r²SCAN predicts that an In atom (neighbours O at 2.09, 2.11, 2.17, 2.19 and 2.24 Å; nearest metal Ga at 2.93 Å; 2.75 Å from the defect) at interstitial H (charge 0; as H on metal; nearest metals Zn at 1.7 Å, Ga at 2.4 Å, In at 2.7 Å, Zn at 2.8 Å and Ga at 2.9 Å) in non-crystalline InGaZnO4 (remark: a learned potential made the glass; the structure isn't a minimum in HSE06; this form is never the stable one in HSE06) has a s-projected atomic spin population (PAW sphere) of -0.002 electrons, an atomic p spin population (PAW sphere) of -0.002 electrons and a d-orbital spin population in the atom's PAW sphere of -0.001 electrons.